First-principles data

When an Au_i center in alpha-diarsenic triselenide is calculated with r²SCAN+rVV10, the Q_Bader(Au), q = +3 is 0.21 e, the Q_Bader(Au), q = +2 is 0.18 e, the Q_Bader(Au), q = +1 is -0.01 e and the Q_Bader(Au), q = -1 is -0.13 e. We ran r2SCAN on interstitial Au in HfSiO4 (space group I41/amd) (remark: this charge state isn't settled) and found that its Q_Bader(Au), q = -3 is -1.41 e, its Q_Bader(Au), q = -4 is -1.57 e and its Q_Bader(Au), q = -5 is -1.67 e.